Computed values

Within PBEsol, the close-packed B-type step (triangular microfacet) on the N-terminated (111) surface of titanium(III) nitride (TiN) (space group Fm-3m, No. 225) (stepped (332) surface, terraces 13.8 Å across, non-reconstructed one-layer step, edge termination of second-lowest PBEsol formation energy with chemical potentials halfway between their limits, most undercoordinated atom N (2 neighbors), N-enriched by 0.33 atoms per repeat length compared with bulk and terraces, values for the N with 4 neighbors inside a 2.53 Å radius) is found to have a z − z_bulk (z along the outward normal of the vicinal surface) of -0.20 angstrom and a mean bond strain with respect to the bulk crystal of -5.0 %.
the aqueous cleavage of the Si-H bond of Si(OSiH3)(SiH3)2-H (a cluster model of silicon's native oxide) by HF2⁻ (3 further explicit waters, etchant at 1 mol/L, associative path) was studied in ωB97M-V/SMD//B3LYP-D4 (remark: this method missed its lab check; rough, as its top isn't a saddle), where its ΔG‡ at 25 °C (maximum rise in G from the reactants or any prior minimum) equals 84.0 kJ/mol, its log10 of the pseudo-first-order Eyring rate constant per bond in s⁻¹ at 25 °C and 1 mol/L etchant equals -1.9 and its Eyring log(k2/M⁻¹ s⁻¹) per bond at 25 °C and infinite dilution equals -1.9.
Within r²SCAN+rVV10, a Cl atom (bonded to 3 W of the surface; one of 2 alike) of reacted WCl5 (split into Cl3W (on W) and 2 × Cl (on W)) on bare W(110) (coverage 0.88 per nm²) (remark: other products may be lower) is found to have a shortest Cl–W_surf bond distance of 2.48 angstrom, a largest Cl(adsorbate)–W(surface) bond distance of 2.59 angstrom and a vertical offset Δz from the highest non-H atom of the pre-adsorption surface of 2.0 angstrom.
An In atom (bonded to 5 O at 2.13 to 2.19 Å) in InGaZnO4 quenched into the amorphous state at 3 K ps⁻¹ (no defects, quench #7) was studied in r2SCAN (remark: such values missed their lab check, which had only other elements; a learned potential made the glass; the sign means little, as η is near 1), where its ¹¹⁵In quadrupolar coupling constant C_Q equals 94 MHz and its asymmetry parameter of the nuclear quadrupole interaction equals 0.90.
the 180° domain wall on (010) in polar orthorhombic (Pca21) Hf0.5Zr0.5O2 (with the tetragonal pattern kept and the polar layers in register, cations ordered in planes that alternate along c, at +2% biaxial strain across the polar axis) was studied in r²SCAN+rVV10 (remark: not checked against measurements), where its γDW equals 263.8 mJ/m², its energy barrier for collective wall migration by one step (O remains in its cation tetrahedron) equals 78.3 mJ/m², its lattice depinning field of a rigid domain wall at 0 K for the path keeping oxygen in its cation tetrahedron equals 5.2 MV/cm, its ΔP across the domain wall with O confined to its cation tetrahedron equals 92.3 μC/cm² and its excess length normal to the domain wall equals 12 pm.
Interstitial Be in diamond (carbon) (in the lowest-energy configuration along its migration path) was studied in PBEsol (remark: the same calculation in r2SCAN missed its lab check), where its one third of the trace of the isotropic elastic dipole tensor, Tr(P)/3, in the +2 charge state with the Fermi energy at the valence-band edge (positive if the defect expands the lattice) equals 17.7 eV.
the gas-phase electron-impact dissociative ionization CH3F + e⁻ → H⁺ + CH2F + 2e⁻ was studied in CCSD(T)//ωB97X-D3(BJ), where its thermochemical threshold at 0 K equals 17.89 eV.
Within r2SCAN, Ta at the Σ5 (001) twist GB in fcc Rh (most compressed Rh substitutional site, solute coverage 1/0.72 nm⁻²) (remark: this method missed its lab check) is found to have a dopant or impurity segregation energy, bulk Rh substitutional site as zero (negative if trapped) of 0.09 eV.
the reaction SiCl* → Cl* + Si* on Si/Ti-terminated C54-TiSi2(131) (axes a < b < c) was studied in harmonic transition-state theory on RPBE//rev-vdW-DF2 (remark: the saddle is mainly another motion than the bond's breaking), where its log10 k_fwd (s⁻¹) at 200 °C equals 12.0, its log10 k_fwd (s⁻¹) at 300 °C equals 12.0, its log10 k_fwd (s⁻¹) at 400 °C equals 12.0 and its log10 of the reverse reaction rate per site in s⁻¹ at unit coverages and 300 °C equals 3.8.
Within r²SCAN+SOC, ThCr2Si2-type BaRu2As2 (space group I4/mmm) (r2SCAN structure) is found to have an a-axis ρ₀λ figure of merit in the constant-mean-free-path approximation of 22.9 ×10⁻¹⁶ Ω m², a (ρ₀λ)_c, constant mean free path of 40.1 ×10⁻¹⁶ Ω m² and a resistivity scaling figure of merit ρλ (constant-λ approximation, from orientation-averaged σ) of 26.8 ×10⁻¹⁶ Ω m².
the reaction Ru(CH3)Cp(CO)2* → Ru(CH3)(CO)2* + (Cp)* on Ru(0001) was studied in optB88-vdW//rev-vdW-DF2 (remark: the same calculation in rev-vdW-DF2 missed its lab check; it probably has a faster way to split; DFT didn't follow the whole path), where its intrinsic activation energy of the surface step, from the adsorbed reactant equals 0.68 eV and its transition-state energy referenced to the vapour-phase reactant equals -1.97 eV.
Within HISS, O vacancy with added N near the amorphous SiO2/amorphous InGaZnO4 interface (within non-crystalline InGaZnO4, 1.2 Å from interface no. 2) (remark: one site in one model; includes a wider rearrangement of the stack; a lower structure may be missing; not checked against measurements) is found to have a binding energy with respect to atomic N (positive = exothermic binding), q = +2 → +2 of 1.86 eV, an E_bind of N (isolated-atom reference, positive = stable against loss of the atom), EF at the amorphous InGaZnO4 VBM of 2.19 eV and an E_bind of N (isolated-atom reference, positive = stable against loss of the atom), EF at mid-gap of amorphous InGaZnO4 of 1.86 eV.
Within LAK on r²SCAN geometries, an H atom (of a hydroxyl; nearest O at 0.966 and 2.33 Å; its O has Ga at 1.85 Å (which has 4 O), Zn at 2.01 Å (5 O)) at interstitial H (charge +1; as a hydroxyl; nearest metals Ga at 2.5 Å, Zn at 2.6 Å, Ga at 2.8 Å, Ga at 3.4 Å and Zn at 3.5 Å) in amorphous Ga-Zn-O with Ga:Zn = 5:1 (remark: such values missed their lab check, which had only other elements; a learned potential made the glass; includes a lasting rearrangement of the glass) is found to have a ²H C_Q of 0.295 MHz and an asymmetry parameter of the nuclear quadrupole interaction of 0.07.
the gas-phase electron-impact dissociative ionization RuH2(CO)3 + e⁻ → H⁺ + RuH(CO)3 + 2e⁻ was studied in B2GP-PLYP-D3(BJ)//ωB97X-D3(BJ) (remark: not checked against measurements), where its thermochemical threshold at 0 K equals 16.52 eV.
Within r²SCAN+rVV10, the band of the symmetric N-H stretch of weakly hydrogen-bonded NH2 bonded to Si (one mode per cell) at the reacting site after the step N-H* + MoO2Cl2 → N-MoO2Cl* + HCl on Si(100)-(2×1), with one NH2 and one H on each dimer, and every NH2 on the same side of the row (1.2 nm² cell) (remark: the product may have lower forms) is found to have an average interatomic distance in the bonds that stretch of 1.011 angstrom, a Cartesian spring constant between the bonded atoms along the internuclear axis of 42.2 eV/Å² and a H···O hydrogen bond distance of 2.32 angstrom.
An In atom (bonded to 5 O at 2.08 to 2.28 Å) in amorphous 2:2:1 indium-gallium-zinc oxide (no defects, quench #1) was studied in HSE06 on r²SCAN geometries (remark: such values missed their lab check, which had only other elements; a learned potential made the glass), where its ¹¹⁵In quadrupolar coupling constant C_Q equals -264 MHz.
Within r²SCAN-D4//PBE0-D3(BJ), the gas-phase reaction NCl → N + Cl (remark: not checked against measurements) is found to have a bond dissociation energy at 298 K (as an enthalpy) of 294.8 kJ/mol.
Within RPBE on r²SCAN geometries, Au interstitial in a-Ru37Ta37N26 (initially placed in the largest voids and relaxed, averaged over sites) (remark: not checked against measurements; a learned potential made the glass) is found to have an insertion energy relative to bulk Au of 1.48 eV.
Within PBE0-D3(BJ), the gas-phase reaction RhCp(C2H4)(CO) → RhCp(CO) + C2H4 is found to have a r(Rh-C), leaving ligand, reactant geometry of 2.116 angstrom, a sum of Wiberg-Mayer bond orders to the leaving ligand of 1.07, a q_Bader(LG), reactant (LG = leaving group) of -0.11 e and a De (frozen fragment geometries) of 268 kJ/mol.
O2/Cl/Si0.5Ge0.5(100)-(2×1) with 1 ML Cl, i.e. one Cl per surface dimer atom (coverage 0.82 per nm², reacted: split into 2 × O (on Si), 1 O-O bond opened) was studied in ωB97M-V//r²SCAN+rVV10 (remark: not checked against measurements; one random arrangement of the alloy; other products may be lower), where its reactive chemisorption energy, gas-phase reference (negative = exothermic) equals -7.93 eV.
Within HSE06 (partly with r²SCAN force constants) + T-matrix and Boltzmann transport, Ga-site P in corundum-type gallia (direction-averaged, at a neutral defect density of 1e20 cm^-3) (remark: the same calculation in r2SCAN missed its lab check) is found to have a suppression of the phonon thermal conductivity at 300 K of 13 % and an increase in inverse thermal conductivity at 300 K of 10 m K/kW.
Within HSE06-D3(BJ)//r²SCAN+rVV10 with a ωB97M-V cluster correction, the reaction O-H* + SiH3(NSi2H6) → O-SiH2(NSi2H6)* + H2 (first ligand exchange) on α-cristobalite SiO2(101) with 4.9 single silanols per nm² (1.63 nm² cell) (remark: r2SCAN+rVV10 missed its lab check on barriers) is found to have a transition-state energy above the adsorbed reactants of 1.55 eV, a ΔETS (vs. separated reactants) of 0.91 eV and a backward activation energy from the adsorbed product complex of 2.34 eV.
Within optB88-vdW//rev-vdW-DF2, atomic N adlayer on Co/Si-terminated CoSi2(110) (periodic surface cell of 1.21 square nanometres) (remark: not checked against measurements) is found to have a mean energy of formation per adsorbate from N2(g) at 0.8 per nm² of -0.42 eV.
Interstitial Cr in tetragonal barium titanium oxide (space group P4mm, No. 99) was studied in r²SCAN with HSE06 band edges (remark: the perfect host is probably unstable at 0 K; a lower state may be missing; less sure for a partly filled d or f shell; an unsure finite-size correction; a charge may not be stable; the host's gap is unsure), where its (+6/+5) defect level above the top of the valence band equals 0.58 eV and its (+6/+5) defect level below the bottom of the conduction band equals 2.72 eV.